CoMnSc2O6 (P21/c), at 600 K by r²SCAN+U => median free path (heat carriers) 6.3 nm, median speed (heat carriers) 3.7 km/s, median lifetime (heat carriers) 1.5 ps
Al2Te2Se (Imm2), at 300 K by r²SCAN+rVV10 => frequency below which heat is carried in 100 nm grains (50%) 53 cm-1, frequency below which heat is carried in 100 nm grains (90%) 100 cm-1
Ge₂TeS₂ (Cc) by r²SCAN+SOC => undoped Seebeck coefficient (900 K) -20 μV/K
In₂La₂BaS₇ (Pbam) by r²SCAN+SOC => undoped conductivity over relaxation time (a, 900 K) 9.4e-05 ×10¹⁸ per Ω m s, undoped conductivity over relaxation time (b, 900 K) 8.9e-05 ×10¹⁸ per Ω m s, undoped conductivity over relaxation time (c, 900 K) 0.00011 ×10¹⁸ per Ω m s
elpasolite Cs2LiYCl6 (Fm-3m), electrons by HSE06+SOC => Seebeck coefficient at 300 K (doping 1e+18 per cm³) -635 μV/K, Seebeck coefficient at 300 K (doping 1e+19 per cm³) -437 μV/K, Seebeck coefficient at 300 K (doping 1e+20 per cm³) -248 μV/K, Seebeck coefficient at 300 K (doping 1e+21 per cm³) -99 μV/K
MgCr2O4 (Cmcm) by HSE => electronic permittivity 4.60, refractive index 2.15, birefringence 0.056, reflectance below the gap 0.133, electronic polarisability 8.54 Å³ per formula unit; vs observed: MgCr2O4 (picrochromite, cubic, Fd-3m): refractive index = 2 (at 589 nm)
SnBe₂SiAs₄ (I4̄) by r²SCAN => energy of formation -0.26 eV/atom
RuMgO₄ (Pnc2) by r²SCAN (remark: without LO-TO splitting) => top optical phonon 728 cm-1
CuSbS3 (R-3), at 600 K by r²SCAN+rVV10 => lattice thermal conductivity (a) 7.8 W/(m K), lattice thermal conductivity (b) 7.8 W/(m K), lattice thermal conductivity (c) 1.1 W/(m K)
TeO2 (C2/c) by r²SCAN+rVV10 => percent change of axes for 1 percent of volume (a) 0.11, percent change of axes for 1 percent of volume (b) 0.80, percent change of axes for 1 percent of volume (c) 0.07
TaO(AsO4) (P4/n), at 300 K by r²SCAN => lattice thermal conductivity (a) 11 W/(m K), lattice thermal conductivity (b) 11 W/(m K), lattice thermal conductivity (c) 9.4 W/(m K)
K₃AuO (potassium auride oxide) (Pm3̄m) by HSE06+SOC => undoped conductivity over relaxation time (900 K) 0.0058 ×10¹⁸ per Ω m s